Simulation summary

Li$_2$AlF$_5$ [P$\bar{3}$, no. 147] / DFT-r2SCAN / atomic volume 9.3 Å^3/atom
CsBrF$_4$ [I4/mcm, no. 140] / DFT-PBE / E$_f$ -1.69 eV per atom
IrBrF5 [P-1] / DFT-r2SCAN / E$_f$ -1.37 eV per atom
Co2Pt [Cmcm] / DFT-PBE / atomic volume 12.7 Å^3/atom
MnCo2H3 [Immm] / DFT-r2SCAN / mass density 7.12 g cm⁻³ / energy of cohesion 3.24 eV per atom / density of states at the Fermi level 0.371 per eV per atom
KMn$_4$O$_8$ [C2/m, no. 12] / r2SCAN+U / E$_f$ -1.93 eV per atom
Li$_2$ZnS$_2$ [P3m1, no. 156] / DFT-r2SCAN / theoretical bandgap 2.77 eV
Pd3Tl2BiS [R3m] / DFT-r2SCAN / atomic volume 21.2 Å^3/atom